| formula | system | method | remark | bond length O-Sn [Å] | bond length O-In (to the adsorbate) [Å] |
|---|---|---|---|---|---|
| hydroxylated rutile SnO₂(110) with terminal OH groups at 4.7 per nm² and bridging OH groups at 4.7 per nm² | surface O atom (bonded to 2 Sn, and to In of the adsorbate; 0.7 Å below the adsorbate-free surface's top heavy atom; one of 2 alike) beside the adsorbed product of the step O-H* + O-InMe2* → (O)2InMe* + CH4 (earlier: InMe3 binds at O-H and loses Me as CH4), surface coverage 0.78 nm⁻² | r2SCAN+rVV10 | the product may have lower forms | 2.05 | 2.28 |